Simulation summary

Sr2Zn15Ga2 (space group R-3m, no. 166); DFT-r2SCAN; atomic volume 16.6 Å³ per atom
HfAs8O18 (space group C2/c); DFT-r2SCAN; ΔH_f -1.55 eV atom⁻¹
TlCu2RuCl8 (space group P-1, no. 2); r2SCAN+U+rVV10; ruthenium electric field gradient (V_zz) 12.3 ×10²¹ V/m²; EFG asymmetry (Ru) 0.18; absolute value of eQV_zz/h at the ruthenium nucleus 137 MHz; maximum ruthenium nuclear quadrupole resonance (NQR) frequency 40.9 MHz
MnPdTe2 (space group R3m, no. 160); r2SCAN+rVV10; logarithmic volume derivative of the magnetic moment 0.29; bulk modulus 33.3 GPa
BaMn3As3 (space group P63/m); DFT-r2SCAN; NN Mn–As separation 2.48 Å; NN Ba–As separation 3.46 Å
K2Au2USe4 (space group C2/m, no. 12); r2SCAN+rVV10; ΔH_f -1.05 eV atom⁻¹
Cs2TlFeF6 (space group Fm-3m, no. 225); r2SCAN+U; Bader volume averaged over Cs sites 34.9 Å3; Bader volume averaged over Tl sites 26.5 Å3; Bader volume averaged over Fe sites 7.2 Å3; Bader volume averaged over F sites 15.5 Å3
K3Tl3HgBr8 (space group R-3m, no. 166); DFT-HSE06; calculated electronic band gap 3.00 eV
LaRhIrSb2 (space group P4/nmm, no. 129); DFT-r2SCAN; plasma frequency 3.44 eV; √⟨v_F²⟩ 4.08 ×10⁵ m/s; product of electrical resistivity ρ and carrier mean free path λ 18.6 ×10⁻¹⁶ Ω m²; plasma frequency along the direction where it is lowest 1.98 eV; ω_p,max 3.97 eV; resistivity–mean free path product along the best axis 14.3 ×10⁻¹⁶ Ω m²
Ir2ZrIn (space group I4/mmm, no. 139); DFT-r2SCAN; D(E_F) 0.23 per eV per atom
YCu2Al (space group R-3m, no. 166); DFT-r2SCAN; D(E_F) 0.35 per eV per atom
GaVF3 (space group Pm-3m, no. 221); r2SCAN+U; incompressibility 80 GPa